| Formula | Symmetry | Case | Method | Remark | Result |
|---|---|---|---|---|---|
| (110) Ir2ZnGa surface | P4/mmm | d_slab = 12.7 Å | r2SCAN+SOC | - | electron work function 5.03 eV |
| TaRu3 | C2/m | neutral Ta vacancy, supercell size: 32 atoms | r2SCAN meta-GGA | - | average outward displacement of the defect's nearest neighbors -0.085 Å; largest displacement of a host atom 0.101 Å |
| InGaSSe | P2/m | - | HSE06 hybrid DFT | - | calculated band gap E_g 2.06 eV |
| Sn4GeSe10 | C2/m | free-standing 2D crystal, 1-layer slab | HSE06+D3 | - | ionisation energy 6.46 eV |
| Na4AgCl5 | R-3m | - | PET-MAD-S 1.6 (machine-learned potential) | - | softest optical mode frequency at q = 0 (negative if unstable) 46.46 cm⁻¹ |
| (001) Bi2SSe2 surface | Pnma | d_slab = 5.8 Å | r2SCAN+rVV10 | - | ionisation energy 5.40 eV |
| Fr4AuCl3 | Cmmm | neutral interstitial Fr, 32-atom cell, μ_i = μ_i(pure element) | r2SCAN meta-GGA | - | E_f 1.49 eV |
| BaPtTeO6 | P312 | (11-20) surface, 5.3 Å film | r2SCAN meta-GGA | doubtful: the cells may differ in a second way, such as a distortion that only some of them made, so their differences needn't come from the stated change | conduction band minimum below the vacuum level 6.00 eV |
| ScAg3As2O8 | C2/m | - | vdW-DF-cx | - | ΔE_f -1.37 eV per atom |
| (110) Ni4Si surface | I4/m | d_slab = 3.8 Å | r2SCAN meta-GGA | - | electron work function 4.71 eV |
| (010) RbH2OF surface | Pnma | d_slab = 8.3 Å | r2SCAN meta-GGA | - | conduction band minimum below the vacuum level 0.79 eV |
| InAl4P4Sb | Imm2 | - | r2SCAN meta-GGA | - | m_h* (harmonic average over directions) 0.337 m_0 |
| Ta2Mo4C5 | P1 | - | r2SCAN+rVV10 | - | volume 11.5 Å^3/atom |
| Sn6SiGe7 | R3m | - | r2SCAN+rVV10 | - | ΔE_f 0.08 eV per atom |
| CaPtAl2 | - | thin film exposing the (11-20) face, approximately 9 Å thick, indexed in the ordered unit cell, with Ga on the outermost Al sites | HSE06 hybrid DFT | - | calculated band gap E_g 0.00 eV |
| (100) Ag3Sn surface | Imm2 | d_slab = 6.3 Å | DFT (PBEsol) | - | surface energy σ 0.78 J/m² |